Simulation summary

[HSE03] Rh3CoO8 (space group R-3m, No. 166): largest local spin magnetic moment μ_spin = 0.635 Bohr magnetons
[HSE06] Zn2Fe2Ge (space group P-3m1, No. 164): magnetic moment = 1.1 μB per atom
[PBEsol] KNbO3 (space group Amm2) (remark: doubtful): avg. NN distance r_NN = 2.075 Å
[r²SCAN] Zr4AgCu (space group Cmmm): density ρ = 7.283 g/cc, avg. NN distance r_NN = 2.940 Å, lattice parameter a = 4.591 Å, b-axis length = 11.59 Å, lattice constant c = 4.596 Å, mean distance between the silver site and the 8 closest atoms = 2.940 Å
[HSE06] RbK2ReO4 (space group I-4), -0.8% biaxial strain in the (001) plane: mean atomic volume = 20 A^3/atom
[r²SCAN] SnCdCu2S2Se2 (space group C2, No. 5): mean atomic volume = 23 A^3/atom
[r2SCAN+SOC] WPt2Cu (space group P4/mmm), -0.75% biaxial strain in the (100) plane: electronic DOS in a window of about ±0.2 eV centered on the Fermi energy = 0.420 states/eV per atom, Fermi-surface average of v_F = 5.529 10⁵ m/s, strain energy = 2.197 meV/atom, average in-plane stress (tensile positive) = -3.451 GPa
[LDA] Zn2ZrHf (space group Fm-3m, No. 225): electronic DOS in a window of about ±0.2 eV centered on the Fermi energy = 0.273 states/eV per atom, Fermi-surface average of v_F = 3.893 10⁵ m/s
[AM05] AlSiAs (space group Cm, No. 8): mean atomic volume = 22 A^3/atom
[PET-OMAD-S (machine-learned potential)] AuKI2 (space group P63/mmc, No. 194): mean atomic volume = 54 A^3/atom
[r²SCAN] Ga2AlPAs2 (space group I-4m2, No. 119), under uniaxial strain of +3% in the [100] direction: static dielectric constant = 12
[PET-OMAD-S (machine-learned potential)] LiNa3Br4 (space group Pm-3m, No. 221) (remark: doubtful: the cell and its end members may not have kept one structure): ΔH_mix relative to NaBr (Fm-3m) and LiBr (Fm-3m) = 21.51 meV/atom
[r²SCAN] Hg2SiS4 (space group I-42m, No. 121): mean atomic volume = 25 A^3/atom
[PBEsol+DMFT] V4IBr7 (space group P3m1, No. 156) (remark: not the ground state): computed bandgap energy = 2.7 eV
[PET-OMAD-S+D3(BJ) (machine-learned potential)] SiSeS (space group I212121, No. 24) (remark: doubtful: it relaxed to a cell whose proportions differ from the given one's by over 8%): mean atomic volume = 22 A^3/atom
[HSE06] AuSi (space group Immm, No. 71), keeping the CuSi lattice: lowest Γ-point phonon frequency excluding acoustic modes (imaginary reported as negative) = 37.52 cm-1
[HSE06] Nb2VMo (space group F-43m) (remark: doubtful: it includes the strain energy of another functional's geometry): formation energy per atom = 0.0 eV atom⁻¹
[r²SCAN] MgZnSn2P3Sb (space group P1): computed smallest direct gap = 0.867 eV
[PBEsol] LaZrPd2Ge2 (space group P-3m1), on the lattice of LaZrNi2Ge2: computed bandgap energy = 0.0 eV
[Stillinger-Weber (force field)] Zn5HgS6 (space group P3m1, No. 156) (remark: without LO-TO splitting): highest optical phonon frequency at Γ = 465 cm-1
[r²SCAN] Be4Cd2S3Se3 (space group P3m1, No. 156): lowest Γ-point phonon frequency excluding acoustic modes (imaginary reported as negative) = 33.60 cm-1
[PBEsol] PtZrHf2 (space group P4/mmm, No. 123) (remark: doubtful): intrinsic resistivity at 300 K = 36 micro-ohm cm
[TASK] ZrSiC2 (space group P3m1) (remark: doubtful): reciprocal of the direction-averaged inverse hole effective mass = 0.320 m_e
[PET-OMAD-S (machine-learned potential)] Ga3InPSb3 (space group P3m1, No. 156) (remark: without LO-TO splitting): highest optical phonon frequency at Γ = 304 cm-1